{"compound": "P atom inserted into amorphous Ru80P20", "system": "relaxed from the largest voids, mean over sites", "method": "PBEsol on r2SCAN geometries", "remark": "not checked against measurements; a learned potential made the glass", "formation energy in the P-rich limit (bulk P reference) [eV]": -0.84}
{"compound": "TaN", "space_group": "P-6m2", "system": "magnesium in an interstitial position (Mg_i)", "method": "RPBE on r2SCAN geometries", "remark": "not checked against measurements", "Mg defect formation energy (reference: elemental bulk Mg) [eV]": 9.95}
{"compound": "Ni2Si", "space_group": "Pnma", "system": "cobalt in an interstitial position (Co_i)", "method": "r²SCAN", "remark": "not checked against measurements; it pushes an atom of Ni off its site", "Co defect formation energy (reference: elemental bulk Co) [eV]": 3.53}
{"compound": "an extra Ir atom in amorphous TiO2", "system": "charge +2, Fermi level at mid-gap, mean over cells' lowest sites", "method": "HSE06 on r2SCAN geometries", "remark": "not checked against measurements; a learned potential made the glass", "formation energy with μ_Ir set to the energy of an isolated Ir atom [eV]": -5.60}